rutile TiO2 (space group P42/mnm), interstitial Ni by r²SCAN -> nearest-neighbour Ni–O distance, charge state +2 1.89 Å